{"compound": "Ce-doped polar orthorhombic HfO2 (Pca2₁) with Ce on 6.25% of cation sites", "system": "(111) thin film, in-plane biaxial strain -2%, one Hf30Ce2O64 quasirandom supercell, homogeneous ferroelectric switching along the Pbcm path in which O²⁻ penetrates the cation planes", "method": "PBEsol", "remark": "not checked against measurements", "polarisation switching barrier [meV per formula unit]": 147.0, "energy of the switched state relative to the initial state, with the dopant sites unchanged [meV per formula unit]": 5.7, "spontaneous polarisation along c, taken as half the switched charge [μC/cm²]": 67.7}
{"compound": "polar orthorhombic (Pca21) ZrO2 with Ca on 3.12% of the cation sites and Ta on 6.25% of the cation sites", "system": "stress-free, one quasi-random Zr29Ta2CaO64 cell, lowest unconstrained path found for polarization reversal in 32 formula units", "method": "PBEsol", "remark": "not checked against measurements", "polarisation switching barrier [meV per formula unit]": 34.4}